gas-phase reaction Al(CH3)ClI → AlI + CH3Cl by rev-vdW-DF2//PBE0-D3(BJ) (remark: the same calculation in ωB97M-V missed its lab check on main-group barriers) -> activation enthalpy at 298 K (one step) 367.4 kJ/mol
the gas-phase ligand exchange SnCl4 + BH3 → SnHCl3 + BH2Cl by CCSD(T)//ωB97X-D3(BJ) (remark: not checked against measurements; its basis overbinds saddles with such heavy atoms, so the barrier is probably too low) -> activation enthalpy ΔH‡ at 298 K for the singlet pathway from isolated reactants 5.4 kJ/mol